[r2SCAN] vanadium carbide [Fm3̄m], Fᵢ, most stable configuration, F on the site of a displaced C atom, 6 V and 4 C neighboring F, host C left off lattice positions (remark: run without spin, though r2SCAN would give the crystal moments): net Bader charge of fluorine = -0.86 e, F Bader volume = 9.1 Å³
[r2SCAN on HSE06 geometries] HZO [Pc], V_O-Si_Hf pair, polar orthorhombic phase, Hf and Zr in alternate (001) planes, charge -1, spin 1/2, on the O site with 2 Hf and 1 Zr at a mean 2.11 Å, about C1 symmetry, nucleus: O with 2 Zr at 2.07 to 2.12 Å and 1 Hf at 2.13 Å, 2.77 Å from the atom with the most spin (remark: in a test radical the isotropic part was over 25% off the all-electron value): ¹⁷O A_iso = -29.4 MHz, uniaxial hyperfine constant b of the oxygen-17 nucleus (A∥ = a + 2b) = -3.09 MHz
[HSE06] zinc-blende GaP [F-43m], Cd on Ga's site next to Cd on Ga's site, charge -1, spin 1/2, about C2v symmetry, nucleus: P with 3 Ga at 2.33 to 2.35 Å and 1 Cd at 2.53 Å, 3.92 Å from the atom with the most spin, mean of 2 alike: net spin within the atom's Voronoi cell = 0.124 electrons, spin-up minus spin-down s occupation in the atom's PAW sphere = 0.005 electrons, site-projected net spin of p character (PAW sphere) = 0.074 electrons
[PBEsol on HSE06 geometries] orthorhombic Hf0.5Zr0.5O2(100) on amorphous SiO2, O vacancy (charge +2; 0.4 Å into the orthorhombic Hf0.5Zr0.5O2 from the interface; nearest its centre are O at 2.2 Å, O at 2.3 Å and O at 2.3 Å) in a stack (remark: atoms' shifts narrowly missed their lab check; one small model of the interface; the alloy is an ordered stand-in): defect-induced O 1s core-level binding-energy shift without final-state effects, for an individual atom 3.5 Å from the defect centre = 0.38 eV, defect-induced Si 2p core-level binding-energy shift without final-state effects, for an individual atom 3.5 Å from the defect centre = 0.38 eV, defect-induced O 1s core-level binding-energy shift without final-state effects, for an individual atom 3.6 Å from the defect centre = 0.27 eV, defect-induced O 1s core-level binding-energy shift without final-state effects, for an individual atom 3.7 Å from the defect centre = 0.34 eV, defect-induced Si 2p core-level binding-energy shift without final-state effects, for an individual atom 3.8 Å from the defect centre = 0.43 eV
[HSE06-D3(BJ)//r2SCAN+rVV10] α-cristobalite SiO₂(101) slab with 4.9 single Si–OH groups per square nanometer of surface, reaction O-AlEt2* + H2O2 → O-AlEt(OOH)* + C2H6 (co-reactant's ligand exchange; following O-H* + AlEt3 → O-AlEt2* + C2H6; the grafted Al is bonded to one O and one OH of the surface), 1.63 nm² surface cell: vacuum-aligned lowest empty level of the slab after reaction and purge of any gaseous product = -1.95 eV
[harmonic transition-state theory on optB88-vdW//rev-vdW-DF2] reaction Al(Me-amd)(C2H5)2* → Al(Me-amd)(C2H5)* + C2H5* on Al/Cu-terminated θ-CuAl2(101), Me-amd: N,N'-dimethylacetamidinate (remark: the same calculation in rev-vdW-DF2 missed its lab check on barriers): log10(kf/s⁻¹) at 200 °C = 8.9, log10(kf/s⁻¹) at 300 °C = 9.5, log10(kf/s⁻¹) at 400 °C = 10.0, 300 °C reverse rate constant per site at unit coverages, log10(k/s⁻¹) = 6.9, common logarithm of the reaction probability per molecule striking the surface from the gas at 300 °C = 0.0
[DD-r2SCAN] beta-gallium oxide [C2/m], Oᵢ, spin state with total moment 1 μB for defect charge -1 and 0 μB for defect charge -2, metastable form of the defect at charge -2 (remark: one charge is never the lowest (negative U); one vibration describes it poorly; the host also self-traps holes; such values missed their lab check): luminescence band width at 0 K for capture of a hole by the defect with charge -2 = 0.50 eV
[r2SCAN+rVV10] antipolar orthorhombic (Pbca) ZrO₂ doped with 6.25 cat.% La, charge-compensated by oxygen vacancies on 1.56% of the O sites, epitaxially strained to the (111) plane of the polar phase at +3% biaxial strain, in its own lowest-energy orientation, single Zr₃₀La₂O₆₃ SQS (remark: not checked against measurements): ΔE relative to the m-phase film = 25.0 meV per formula unit
[rev-vdW-DF2] InGaZnO₄ (amorphous, surface OH: 6.9 nm⁻²), band of the O-H stretch of hydrogen-bonded OH bonded to Ga and In (the lower in wavenumber of 2 such; one mode per cell) at the reacting site before the step O-H* + O-SiH2(NEt2)* → (O)2SiH2* + HNEt2 (earlier: SiH2(NEt2)2 binds at O-H and loses NEt2 as HNEt2), 1.2 nm² supercell (remark: one small patch, and a learned potential made the glass): mean bond distance of the stretching bonds = 1.002 Å
[LAK on r2SCAN geometries] non-crystalline In-Ga oxide of metal composition In:Ga = 2:1, O atom (bonded to 4 In; 3.90 Å from the defect) at interstitial H (charge +1; as a hydroxyl; nearest metals In at 2.3 Å, In at 2.5 Å, In at 2.8 Å, In at 2.8 Å and In at 2.8 Å) (remark: such values missed their lab check; a learned potential made the glass): C_Q(¹⁷O) = -3.28 MHz
[LC-ωPBE-D3(BJ)/SMD//B3LYP-D4] HF₂⁻-mediated In–N bond scission in the InN model cluster InF₂(H₂O)-NHIn(OH)₂(H₂O) in water, with 3 extra explicit water molecules and 1 M etchant, route where the new group first attaches to the metal (remark: this method missed its lab check; the metal has fewer neighbors than in many solids, so may react far more easily than its film; the metal may hold too few waters; ωB97M-V's barriers on metals are below measured ones; forms with a further bridge, which can be much lower, were left out): Gibbs energy of activation at 25 °C taken as the largest increase from the reactants or any preceding minimum on or off the reaction path = 74.2 kJ mol⁻¹, per-bond log10 TST rate (rate in s⁻¹) for 1 M etchant at T = 25 °C = -0.2
[RPBE//rev-vdW-DF2] fluorine transfer from adsorbed SiClF₂ to the Si-terminated HfSi(210) surface (b < c < a setting) to form adsorbed SiClF: reaction barrier measured from the adsorbed reactant = 0.28 eV
[ωB97M-V/SMD//B3LYP-D4] cleavage of the Si–O bond in Si(CH₃)(OH)₂-OSiH₃, a molecular model of low-k organosilicate glass, by aqueous HF, microsolvated with 1 extra H2O, 1 mol·L⁻¹ etchant, associative (via adduct) (remark: this method missed its lab check): overall free-energy barrier ΔG‡ (25 °C, largest climb from the reactants or any earlier minimum) = 86.2 kJ mol⁻¹, per-bond log10 TST rate (rate in s⁻¹) for 1 M etchant at T = 25 °C = -2.3, decimal logarithm of the second-order Eyring rate coefficient per bond in dm³ mol⁻¹ s⁻¹ at 25 °C and infinite dilution = -2.3
[harmonic transition-state theory on rev-vdW-DF2] reaction Ta(CH₃)₃Cl₂* → Ta(CH₃)₂Cl₂* + CH₃* on Al-terminated Al₃Ta(110) precovered with 5.0 C₂H₅ per nm², 1.4 nm² surface supercell (remark: this method missed its lab check on clean surfaces' barriers; the barrier may be too high, as the path starts above the reactants' lowest state; a lower path may have been missed; may be too fast, as any rise to the separated fragments isn't counted; DFT didn't follow the whole path): log10(kf/s⁻¹) at 200 °C = -4.5, log10(kf/s⁻¹) at 300 °C = -1.6, log10(kf/s⁻¹) at 400 °C = 0.4, log₁₀ of the reaction probability per gas-surface collision at 300 °C, without blocking by the layer = -15.5
[LAK on r2SCAN geometries] a-In–Ga–Zn–O with cation ratio In:Ga:Zn = 5:1:6, Zn atom (bonded to 4 O; 3.48 Å from the defect) at interstitial H (charge -1; as a hydroxyl; nearest metals In at 2.7 Å, Zn at 2.7 Å, Ga at 2.8 Å, Zn at 2.8 Å and Zn at 3.3 Å) (remark: such values missed their lab check; a learned potential made the glass; it may ionize in a larger cell; metals trap two of the electrons, and in HSE06 such forms are almost never as stable as charge +1): QCC C_Q for Zn-67 = 19.6 MHz
[rev-vdW-DF2] Ir(100) surface reaction between an adsorbed hfac ligand and N₂H₄* that produces H(hfac)* and NH₂NH*, Hhfac: hexafluoroacetylacetone (enol), hfac: hexafluoroacetylacetonate: N–H distance in the transition state, breaking bond = 1.37 Å, r(O···H) of the newly forming bond in the transition structure = 1.17 Å, ν‡ (magnitude of the imaginary frequency, fixed slab) = 747 cm⁻¹, net Bader charge on the adsorbate in the activated complex = -0.95 e, zero-point energy correction to the forward activation energy = -0.13 eV